Computed values

LDA gives BaIrGeO6 (P312) (remark: not the ground state) a net magnetic moment of 0.1 μB per atom.
PBEsol gives orthorhombic Al$_{3}$PtNb$_{2}$ (#65) (-1% biaxial strain in the (001) plane) a volume of 16 Å³ per atom.